Crystal & Theory & Nearest-neighbor distance from adsorbate Ir to surface Ir [angstrom] & Nearest-neighbour C_ads–Ir_surf distance [angstrom] & Longest Ir-C bond length in the adsorbate [angstrom] & Longest carbon-carbon bond length in the adsorbate [angstrom] \\
\hline
Ir(CH₂CHCH₂)(CH₂CHCH)* on Ir(100) & rev-vdW-DF2 & 2.62 & 2.06 & 2.20 & 1.49 \\